DFT results

[PBEsol on r²SCAN+rVV10 geometries] freestanding (100)-oriented HfO2 thin film 6 cation layers thick, cut from the ferroelectric orthorhombic Pca2_1 phase, polar c axis, 1×2 surface cell (51 Å²), unpassivated, 1 Ca_Hf + 1 V_O per cell, Ca in the subsurface (second) cation layer (remark: the same calculation in r2SCAN+rVV10 missed its lab check; includes a move of the O vacancy to the surface; the doped film is only metastable with the dopants in the middle; includes a rearrangement of a face with the dopants in the middle): Ca segregation energy relative to the film centre, negative when favourable = -0.726 eV per Ca
[PBEsol on r²SCAN+rVV10 geometries] a free-standing (0001) film of 7 cation layers cut from α (corundum, R-3c) Al2O3, indexed on a 4.8 × 4.8 × 13.0 Å cell, 2×2 cell, bare, doped with 2 Ca for Al and 1 O vacancy per 78 Å² cell, dopants in the second cation layer (remark: the same calculation in r2SCAN+rVV10 missed its lab check; includes a lasting rearrangement of the host with the dopants in the middle): Ca segregation energy relative to the film centre, negative when favourable = -0.746 eV per Ca